DFT results

We ran r2SCAN+rVV10 on NaAuBr4 in P21/c and found that its mean Bader basin volume (Na) is 9.7 Å³, its mean Bader basin volume (Au) is 21.4 Å³ and its mean Bader basin volume (Br) is 35.3 Å³.
When TlCuHfS3 in No. 63 is calculated with r2SCAN meta-GGA, the mean Bader basin volume (Tl) is 28.2 Å³, the mean Bader basin volume (Cu) is 12.2 Å³, the mean Bader basin volume (Hf) is 12.2 Å³ and the mean Bader basin volume (S) is 25.4 Å³.
We ran r2SCAN meta-GGA on TaNi2Zn in No. 123 and found that its mean Bader basin volume (Ta) is 14.0 Å³, its mean Bader basin volume (Ni) is 12.9 Å³ and its mean Bader basin volume (Zn) is 11.4 Å³.
When LaPtIn3 in No. 107 is calculated with r2SCAN meta-GGA, the mean Bader basin volume (La) is 24.7 Å³, the mean Bader basin volume (Pt) is 27.7 Å³ and the mean Bader basin volume (In) is 24.0 Å³.
We ran r2SCAN meta-GGA on ErFe5P3 in No. 62 and found that its mean Bader basin volume (Er) is 13.9 Å³, its mean Bader basin volume (Fe) is 10.9 Å³ and its mean Bader basin volume (P) is 16.6 Å³.
When RbLi2As in Pmmn is calculated with r2SCAN+rVV10, the mean Bader basin volume (Rb) is 32.6 Å³, the mean Bader basin volume (Li) is 4.2 Å³ and the mean Bader basin volume (As) is 57.6 Å³.
When HfPdGa5 in No. 123 is calculated with r2SCAN meta-GGA, the mean Bader basin volume (Hf) is 14.9 Å³, the mean Bader basin volume (Pd) is 18.8 Å³ and the mean Bader basin volume (Ga) is 17.2 Å³.
We ran r2SCAN meta-GGA on ZrTi5Pd6 in No. 65 and found that its mean Bader basin volume (Zr) is 13.9 Å³, its mean Bader basin volume (Ti) is 11.0 Å³ and its mean Bader basin volume (Pd) is 20.4 Å³.
We ran r2SCAN+rVV10 on ruthenium diselenide (RuSe2) in No. 12 and found that its mean Bader basin volume (Ru) is 14.1 Å³ and its mean Bader basin volume (Se) is 23.8 Å³.
When Sr2Pd4InSn3 in P-4m2 is calculated with r2SCAN meta-GGA, the mean Bader basin volume (Sr) is 19.7 Å³, the mean Bader basin volume (Pd) is 24.4 Å³, the mean Bader basin volume (In) is 22.4 Å³ and the mean Bader basin volume (Sn) is 24.4 Å³.
We ran r2SCAN meta-GGA on hafnium dioxide (HfO2) in No. 12 and found that its mean Bader basin volume (Hf) is 10.4 Å³ and its mean Bader basin volume (O) is 16.6 Å³.
We ran r2SCAN meta-GGA on Li2NbO3 in C2/m and found that its mean Bader basin volume (Li) is 3.0 Å³, its mean Bader basin volume (Nb) is 10.0 Å³ and its mean Bader basin volume (O) is 13.8 Å³.
We ran r2SCAN meta-GGA on ATO-type aluminum orthophosphate and found that its mean Bader basin volume (Al) is 3.5 Å³, its mean Bader basin volume (P) is 2.7 Å³ and its mean Bader basin volume (O) is 18.7 Å³.
When YMg2Al in P4/mmm is calculated with r2SCAN meta-GGA, the mean Bader basin volume (Y) is 19.3 Å³, the mean Bader basin volume (Mg) is 15.2 Å³ and the mean Bader basin volume (Al) is 42.0 Å³.
We ran r2SCAN meta-GGA on Na3WN3 in No. 9 and found that its mean Bader basin volume (Na) is 9.3 Å³, its mean Bader basin volume (W) is 13.2 Å³ and its mean Bader basin volume (N) is 21.7 Å³.
When Ca2ZnN2 in No. 139 is calculated with r2SCAN meta-GGA, the mean Bader basin volume (Ca) is 12.8 Å³, the mean Bader basin volume (Zn) is 18.9 Å³ and the mean Bader basin volume (N) is 17.6 Å³.